monoclinic HfO2 [P21/c], C on O's site next to F on O's site / HSE06 / total magnetization for charge state q = +4: 1 μB / total magnetization for charge state q = +2: 1 μB / total magnetization for charge state q = -1: 0 μB